Computed values

We ran SCAN+rVV10 on the (11-20) surface of InAl3P2Sb2 (space group P3m1) (4.2 Å film) and found that its electron affinity χ is 3.7 eV. When the (11$\bar{2}$0) facet of ordered In$_{0.5}$Ga$_{0.5}$P$_{0.25}$Sb$_{0.75}$ (space group P3m1) (thickness t = 8.7 Å) is calculated with HISS+SOC, the electron affinity χ is 3.7 eV. We ran DFT (LDA) on a thin film exposing the (001) face of calcium fluorotitanate (thickness t ≈ 8 Å) and found that its electron affinity χ is 5.1 eV. We ran SOGGA on a 2D slab of HfSnPtSe$_6$ (hafnium tin platinum selenide) (space group R3) (thickness of 3 layers) and found that its electron affinity χ is 4.9 eV. We ran DFT-PBEsol on the (101) facet of BaZnSe$_2$ (barium zinc selenide) (space group P4$_2$/m) (thickness t = 12.8 Å) and found that its electron affinity χ is 3.2 eV. When a 2D slab of ordered WSe$_{0.5}$Te$_{1.5}$ (space group P2/m) (thickness of 4 layers) is calculated with rev-vdW-DF2, the electron affinity χ is 3.6 eV. We ran r²SCAN+D3(BJ) on the (010) surface of LaCuO3 (space group Pbcm) (19.0 Å film) and found that its electron affinity χ is 4.0 eV. When the (001) facet of lutetium vanadate (space group P2/c) (thickness t = 10.1 Å) is calculated with DFT-r2SCAN, the electron affinity χ is 5.0 eV. When the (11$\bar{2}$0) facet of ordered Hg$_{0.2}$Zn$_{0.8}$S$_{0.2}$Te$_{0.8}$ (space group R3m) (thickness t = 4.3 Å) is calculated with HISS+SOC, the electron affinity χ is 3.0 eV. We ran DFT-PBEsol on the (010) surface of CsAsH (space group C2/m) (8.5 Å film) and found that its electron affinity χ is 2.5 eV. We ran DFT (LDA) on a 2D slab of plumbous oxide (space group P6$_3$mc) (thickness of 2 layers) (remark: doubtful) and found that its electron affinity χ is 2.8 eV. We ran DFT-HSE06 on the (100) surface of NiTa2O6 (space group P42/mnm) (9.5 Å film) and found that its electron affinity χ is 4.5 eV. We ran HISS on the (100) facet of ordered In$_{0.2}$Ga$_{0.8}$As$_{0.4}$Sb$_{0.6}$ (space group I$\bar{4}$m2) (thickness t = 6.4 Å) and found that its electron affinity χ is 4.5 eV. When the (100) facet of BeCd$_4$Te$_5$ (beryllium cadmium telluride) (space group Imm2) (thickness t = 4.4 Å) is calculated with DFT-r2SCAN, the electron affinity χ is 3.1 eV. When the (11$\bar{2}$0) facet of In$_5$N$_4$P (space group R3m) (thickness t = 7.2 Å) is calculated with DFT-HSE06, the electron affinity χ is 4.5 eV. We ran DFT-PBEsol on the (010) facet of beta-CdUO$_4$ (thickness t = 10.6 Å) and found that its electron affinity χ is 4.9 eV. When the (010) surface of Ge3O4 (space group Pbam) (20.9 Å film) is calculated with DFT-r2SCAN, the electron affinity χ is 3.9 eV. We ran DFT-r2SCAN on the (010) facet of YSbS$_3$ (space group P2$_1$/m) (thickness t = 12.2 Å) and found that its electron affinity χ is 3.5 eV. When a sheet of W2Mo3S9Se (space group Cm) (2 layers) is calculated with HISS+SOC (remark: doubtful), the electron affinity χ is 4.1 eV. When the (010) surface of NaO2Br (space group P21/c) (11.3 Å film) is calculated with HISS, the electron affinity χ is 1.5 eV. When a thin film exposing the (010) face of LaPTe (around 8 Å in thickness, indices relative to the ordered structure's axes, outermost Te exchanged for S) is calculated with DFT-r2SCAN, the electron affinity χ is 3.9 eV. We ran r²SCAN+D3(BJ) on a 2D slab of α-anhydrous magnesium chloride (thickness of 2 layers) and found that its electron affinity χ is 1.7 eV. We ran DFT-r2SCAN on the (010) surface of In3Ga2PAs4 (space group Cm) (4.2 Å film) and found that its electron affinity χ is 3.5 eV. We ran DFT-r2SCAN on the (100) surface of Cd4MnS4Se (space group I-4) (13.8 Å film) and found that its electron affinity χ is 4.6 eV. When the (100) surface of Sc2GeTe4 (space group I-4m2) (8.7 Å film) is calculated with DFT-PBEsol, the electron affinity χ is 4.2 eV. When the (010) facet of ordered Mg$_{0.25}$Zn$_{0.75}$S$_{0.25}$Se$_{0.75}$ (space group Cm) (thickness t = 6.0 Å) is calculated with DFT-HSE06, the electron affinity χ is 3.1 eV. When the (11-20) surface of In4PSb3 (space group R3m) (4.5 Å film) is calculated with DFT-r2SCAN, the electron affinity χ is 3.6 eV. We ran DFT-r2SCAN on the (100) facet of CdNa$_2$SiSe$_4$ (space group I$\bar{4}$) (thickness t = 16.7 Å) and found that its electron affinity χ is 3.5 eV. When the (100) facet of Rb$_5$H$_3$Cl$_2$ (space group C2/m) (thickness t = 6.2 Å) is calculated with DFT-HSE06, the electron affinity χ is 1.2 eV. We ran DFT-r2SCAN on the (110) facet of Cs$_2$LiFeCl$_6$ (cesium lithium iron chloride) (space group Fm$\bar{3}$m) (thickness t = 10.6 Å) (remark: not the ground state) and found that its electron affinity χ is 5.9 eV. When the (100) facet of ordered Mg$_{0.5}$Hg$_{0.25}$Zn$_{0.25}$Se (space group I$\bar{4}$2m) (thickness t = 14.8 Å) is calculated with DFT-r2SCAN, the electron affinity χ is 4.3 eV. When the (001) surface of PtBiSb (space group P213) (6.6 Å film) is calculated with DFT-r2SCAN, the electron affinity χ is 4.4 eV.